gas-phase reaction NbCl₅ + CH₃OH → Nb(CH₃O)Cl₄ + HCl | transition-state theory with Eckart tunneling on CCSD(T)//ωB97X-D3(BJ) (remark: the same calculation in ωB97M-V missed its lab check on rates; its basis overbinds saddles with such heavy atoms, so the barrier is probably too low) | log10(k∞/cm³ molecule⁻¹ s⁻¹) at 100 °C -13.6 | log10(k∞/cm³ molecule⁻¹ s⁻¹) at 200 °C -13.6 | log10(k∞/cm³ molecule⁻¹ s⁻¹) at 300 °C -13.6 | log10(k∞/cm³ molecule⁻¹ s⁻¹) at 400 °C -13.6
Bi₃Sr₄ (#220), r2SCAN-relaxed structure | r2SCAN + Boltzmann transport with a constant mean free path (remark: this method missed its lab check; without dispersion, so weakly bound layers or chains may lie too far apart) | normal Hall coefficient at 295 K (low field, negative for n-type conduction) 16.3 ×10⁻¹⁰ m³/C
near-interfacial V_O defect with one S atom added, a-Al₂O₃ on a-InGa₃Zn₂O₈, 0.7 Å into the a-Al₂O₃ from interface 1 | HISS (remark: one site in one model; a lower structure may be missing; includes a wider rearrangement of the stack; an unsure charge correction; its depth differs with its charge; not checked against measurements) | passivation reaction energy (negative if exothermic) exchanging atoms with orthorhombic S8 (Fermi level at mid-gap of amorphous InGa3Zn2O8) -0.36 eV | ΔE for passivation by H₂S with H₂ released, negative if exothermic, EF at mid-gap of a-InGa₃Zn₂O₈ 0.14 eV
GaN with Si₃N₄ films on its polar faces, N atom (bonded to 1 Si at 1.75 Å and 3 Ga at 1.93 to 2.02 Å; 0.8 Å into the GaN from the interface at the N face (000-1) of GaN) in a stack | HSE (remark: one small model of the interface) | ground-state N partial charge from intrinsic atomic orbitals -0.91 e
wurtzite CdS (P63mc), Sb on Cd's site | r2SCAN+rVV10 with HSE06 band edges + a hydrogenic model with r2SCAN's band mass | transition level ε(+/0) measured from the VBM 2.20 eV | transition level ε(+/0) measured down from the CBM 0.03 eV
TaN (tantalum nitride) (#187), F at a vacancy trap on the Ta sublattice, F uptake from HF with H₂ evolution, at a site bordered by 2 Ta and 4 N, counting the cost of creating the vacancy by moving one Ta to its elemental phase | PBEsol on rescaled r2SCAN geometries (remark: not checked against measurements) | solution energy E_sol excluding zero-point energy 4.25 eV | solution energy with zero-point vibrational energy (ZPVE) evaluated at the r2SCAN level 4.23 eV
PbF₂⁺ formation from gas-phase PbOF₂ (e⁻ + PbOF₂ → PbF₂⁺ + O + 2e⁻) | PBE0-D3(BJ)//ωB97X-D3(BJ) (remark: not checked against measurements) | thermochemical threshold Eth(0 K) 11.73 eV
gas-phase ligand exchange Ir(EtCp)(chd) + AlH3 → IrH(chd) + AlH2(EtCp), chd: 1,3-cyclohexadiene | ωB97X-D3(BJ) | entropy change of the reaction at 298 K and 1 bar 51.3 J/(mol K) | ZPE contribution to the enthalpy of reaction 2.3 kJ/mol
w-Al₀.₇₅Sc₀.₂₅N with Mg at 6.25% of the metal sites and charge-balancing vacancies at 2.08% of the N sites, unstressed, one Al₃₃Sc₁₂Mg₃N₄₇ SQS, uniform polarity inversion across the flat-layer hexagonal state | HSE06 on r2SCAN+rVV10 geometries | calculated band-gap energy (at the transition state) 1.44 eV
rutile (titanium dioxide), Au(Ti) | HSE (remark: spin-orbit coupling matters here, and is left out; less sure for a partly filled d or f shell; the host's gap is unsure) | transition level ε(+/−) measured from the VBM 1.62 eV | transition level ε(+/−) measured down from the CBM 1.79 eV | transition level ε(−/2−) measured from the VBM 2.31 eV | transition level ε(−/2−) measured down from the CBM 1.10 eV | transition level ε(2−/3−) measured from the VBM 2.56 eV | transition level ε(2−/3−) measured down from the CBM 0.85 eV
SiI(ads) + H(ads) → HI(ads) + Si(ads) on Si-terminated tetragonal WSi₂(112) | harmonic transition-state theory on optB88-vdW//rev-vdW-DF2 (remark: the same calculation in rev-vdW-DF2 missed its lab check on barriers; only an estimate, as no saddle converged) | log10 of the site-normalized forward rate constant in s⁻¹ at unit coverages, 200 °C -0.6 | log10 of the site-normalized forward rate constant in s⁻¹ at unit coverages, 300 °C 2.0 | log10 of the site-normalized forward rate constant in s⁻¹ at unit coverages, 400 °C 3.9 | log10 of the backward rate constant in site⁻¹ s⁻¹ at 300 °C and unit coverages 13.0
Cl on O's site in amorphous Ga-Zn oxide (Ga:Zn = 1:1), at an O site originally bonded to Ga at 1.92 Å, Ga at 1.96 Å, Zn at 2.00 Å, Zn at 2.21 Å, Fermi level at the conduction band minimum, against ½Cl2 and ½O2 | r²SCAN (remark: a learned potential made the glass; not checked against measurements; one site in one model) | formation energy in charge state +1 1.52 eV